NiSiSe, thin (100)-oriented layer, about 8 Å thick by HISS+SOC → electron affinity χ 4.71 eV
WMoIrAg (Pmma, orthorhombic), (001) surface, 9.8 Å film by hybrid DFT (HSE06) (remark: doubtful: it includes the strain energy of another functional's geometry) → specific surface energy 3.10 J/m2
In3Ga (Pm-3m, cubic) by DFT-PBEsol → density of electronic states g(E) within roughly 0.4 eV on either side of the Fermi level 0.464 states/eV per atom, VRH shear modulus G 3.47 GPa, Hill-averaged Young's modulus 10.17 GPa, c11 49.21 GPa, c12 48.69 GPa, c44 10.34 GPa
AgCu7 (P2/m) by DFT-PBEsol → density of electronic states g(E) within roughly 0.4 eV on either side of the Fermi level 0.296 states/eV per atom
ZrIBr2 (Cmcm, orthorhombic), S(Br), 1 in 16 by r2SCAN+D3(BJ) → cell length a 11.77 Å, b 7.233 Å, c-axis lattice parameter 6.350 Å, mean dopant-site bond length (CN = 2) 2.433 Å, ΔV_atom/V_atom -0.100 %
BaIrRhB2 (I-4m2, tetragonal), neutral H(i), 25-atom cell, from the pure elements by DFT (LDA) (remark: doubtful: it includes the strain energy of another functional's geometry) → energy of formation -0.87 eV
YRuIrSi2 (I-4m2, tetragonal) by DFT (r2SCAN) → cell length a 4.116 Å, c-axis lattice parameter 9.712 Å
orthorhombic LaScO3 (Pnma, orthorhombic), Hf(Sc), 1 in 8 by r2SCAN+rVV10 (remark: doubtful: it includes the strain energy of another functional's geometry) → ΔE_sub 1.86 eV